Calculated properties

When a single vacancy complexed with P on a lattice site in diamond-cubic germanium (at the measured lattice, charge 0, spin 1/2, about Cs symmetry, nucleus: Ge with 4 Ge at 2.44 to 2.48 Å, 2.48 Å from the atom with the most spin, mean of 2 alike) is calculated with r2SCAN on HSE06 geometries (remark: probably depends on the cell's size; sensitive to the k-mesh; rough, as it's sensitive to the k-mesh; the isotropic part lacks core polarization), the a_iso(⁷³Ge) is -7.70 MHz and the ⁷³Ge dipolar hyperfine constant T (A∥ = a_iso + 2T) is -2.29 MHz.